| Compound | Space group | Case | Theory | Calculated band gap [eV] |
|---|---|---|---|---|
| tetragonal RuRh2Zn | No. 123 | - | HSE06 hybrid DFT | 0.00 |
| cubic K3SH | No. 221 | - | DD-RSH-CAM | 5.35 |
| NaSr2AsO | P4/mmm | - | HSE06 hybrid DFT | 1.20 |
| tetragonal Ag2HfZn3 | No. 123 | on the lattice of Mg2HfZn3 | DFT (PBEsol) | 0.00 |